Computed values

We ran DFT (r2SCAN) on the mercury tin magnesium oxide HgSnMgO$_3$ (space group #25) (at 12 GPa) and found that its calculated band gap is 0.00 eV.